Calculations on PtScTaO6 in P42nm, no. 102 with r²SCAN yield a mean on site force constant (Pt) of 657 N/m, a mean on site force constant (Sc) of 231 N/m, a mean on site force constant (Ta) of 441 N/m and a mean on site force constant (O) of 241 N/m.

With r²SCAN, we obtain for ZnAlON in Pca21, no. 29 a mean on site force constant (Zn) of 170 N/m, a mean on site force constant (Al) of 366 N/m, a mean on site force constant (O) of 218 N/m and a mean on site force constant (N) of 343 N/m.

With r2SCAN+U, we obtain for LiCrP2O7 in P21, no. 4 a mean on site force constant (Li) of 58 N/m, a mean on site force constant (Cr) of 376 N/m, a mean on site force constant (P) of 1025 N/m and a mean on site force constant (O) of 380 N/m.

With r²SCAN, we obtain for CuVO3F in P-1, no. 2 a mean on site force constant (Cu) of 207 N/m, a mean on site force constant (V) of 553 N/m, a mean on site force constant (O) of 252 N/m and a mean on site force constant (F) of 114 N/m.